YNiIO6 [#149]
functional: DFT-HSE06
calculated least direct gap: 3.95 eV
calculated band gap with spin-orbit coupling: 3.89 eV

ZrRuRhIn [#216]
functional: DFT-r2SCAN
reflectance (450 nm): 48 %
reflectance (550 nm): 47 %
reflectance (633 nm): 50 %
reflectance (650 nm): 52 %

La3Co2(CN)2N [I4/mmm]
functional: DFT-r2SCAN
nearest neighbours (C–N): 1.40 Å
nearest neighbours (Co–C): 2.12 Å
nearest neighbours (La–N): 2.58 Å

BaAg2CrSe4 [#23]
functional: r2SCAN+rVV10
log moment slope with log volume: -0.29
hydrostatic bulk modulus: 37.7 GPa